When LaTi<sub>2</sub>In<sub>3</sub> in P4/mmm, tetragonal is calculated with GGA-PBEsol, the density of states within about 0.2 eV of the Fermi level is 1.112 states/eV per atom, the spin polarisation near the Fermi level is -17.82 % and the largest spin moment on one atom is 0.245 μB.

We ran AM05 on Fe<sub>2</sub>Co in I4/mmm, tetragonal (at a pressure of 4 GPa) and found that its density of states within about 0.2 eV of the Fermi level is 0.583 states/eV per atom, its mean Fermi velocity is 4.324 10⁵ m/s, its spin polarisation near the Fermi level is -46.78 % and its largest spin moment on one atom is 2.542 μB.